DFT results

Al1 I4 Li1 Na2 in I4/mmm
functional: DFT (PBEsol)
remark: without LO-TO splitting
top zone-centre optical mode: 208 1/cm

Al1 Ca2 F8 in C2/m
functional: DFT (PBEsol)
remark: without LO-TO splitting
top zone-centre optical mode: 605 1/cm

Ga1 Pt1 Zr1 in P63/mmc, [11-20] axis strained uniaxially by +1.5%
functional: HSE06 hybrid DFT
remark: without LO-TO splitting
top zone-centre optical mode: 256 1/cm

Al2 Ga1 Mo1 Sc2 in C2/m, applied [010]–[100] shear of +1.8%
functional: r2SCAN meta-GGA
remark: without LO-TO splitting
top zone-centre optical mode: 428 1/cm

As1 Nb4 O16 Sb3 in P1
functional: r2SCAN meta-GGA
remark: without LO-TO splitting
top zone-centre optical mode: 910 1/cm

Bi1 Ga1 Ge2 Te5 in Cm, using the Ge2BiSbTe5 cell parameters
functional: PET-OMat-S (machine-learned potential)
remark: without LO-TO splitting
top zone-centre optical mode: 192 1/cm

As4 Ca3 Cd2 Cu2 in P-3m1, (11-20) plane strained biaxially by -0.75%
functional: r2SCAN meta-GGA
remark: without LO-TO splitting
top zone-centre optical mode: 245 1/cm

germanium dioxide (GeO2) in Pna21, [100] axis strained uniaxially by +0.5%
functional: DFT (PBEsol)
remark: without LO-TO splitting
top zone-centre optical mode: 910 1/cm
expt.: unstrained GeO2 (rutile, P42/mnm): highest zone-centre phonon 870 cm⁻¹ (B2g Raman)

Co1 Fe2 Pt6 Zr3 in C2/m
functional: PET-OMat-S (machine-learned potential)
remark: without LO-TO splitting
top zone-centre optical mode: 218 1/cm

MoCoRh5In in Pmmm
functional: PET-OMat-S (machine-learned potential)
remark: without LO-TO splitting
top zone-centre optical mode: 238 1/cm

ZrVN2 in P-6
functional: DFT (PBEsol)
remark: without LO-TO splitting
top zone-centre optical mode: 714 1/cm

Au1 In1 Ni1 Pd1 in Pmmm, -3% equibiaxial strain in (001), other strain components zero
functional: HSE03
remark: without LO-TO splitting
top zone-centre optical mode: 227 1/cm